Simulation summary

Q: What does r²SCAN+rVV10 give for tetrakis(dimethylamido)hafnium adsorbed on a full inhibitor layer of (dimethylamino)dimethyl(octyl)silane (bound by SiMe2(nOct)(NMe2) + H* → SiC10H23* + C2H7N; 2.8 per nm²), less one molecule per cell, on a-SiO2 (4.1 OH/nm²) (cell footprint 1.45 nm²) (remark: a better pose may have been missed; one patch of a glass that a learned potential made; the reference layer relaxed to a lower form; the slab has a lower form)?
A: The shortest distance from the molecule's H to an inhibitor's H is 2.25 Å, the height of the precursor's Hf above the undisturbed layer's top heavy atom is -1.4 Å and the net Bader charge of the adsorbed molecule is 0.00 e.